PrPa₂O₆ (P3̄m1, No. 164), (011̄1) surface plane | r²SCAN | surface energy: 0.90 J/m2
PrCrTeO₆ (P3̄1c, No. 163), (101̄1) surface plane | r²SCAN+U (remark: may be polar) | surface energy: 1.41 J/m2
MgAlCrO4 (Imma), (110) surface | r²SCAN+U | surface energy: 1.65 J/m2
YFe₂Al₁₀ (Cmcm, No. 63), (0 1 0) surface plane, spin-restricted | DFT-LDA | surface energy: 1.57 J/m2
DyZn₅ (P6/mmm, No. 191), (213̄1) surface plane | r²SCAN | surface energy: 1.32 J/m2
VPd₆Al (P4/mmm, No. 123), (0 0 1) surface plane | r²SCAN | surface energy: 1.63 J/m2
Nb5Te2 (I4/mmm), (001) surface | r²SCAN+rVV10 | surface energy: 0.26 J/m2
LaAg₂Zn₃ (P6/mmm, No. 191), (101̄0) surface plane | r²SCAN | surface energy: 1.00 J/m2
Ho₃VO₆ (R3̄, No. 148), (0001) surface plane | r²SCAN (remark: may be polar) | surface energy: 1.51 J/m2
Sb₄Te₃Se₃ (Cm, No. 8), (4 0 1̄) surface plane | r²SCAN+rVV10 | surface energy: 0.31 J/m2
ThAuSi (P6̄m2, No. 187), (202̄1) surface plane | r²SCAN | surface energy: 1.51 J/m2
Rb₂TaF₇ (Pmmn, No. 59), (0 1 1) surface plane | r²SCAN | surface energy: 0.18 J/m2